Simulation summary

formula & space group & case & theory & remark & ΔH$_{soln}$ (at solute saturation) [eV] & volume change of the host lattice [Å³ per solute atom] \\
\hline
HfCrP & Pnma & dilute Cu solute & r2SCAN & it replaces P & 0.64 & 4.3 \\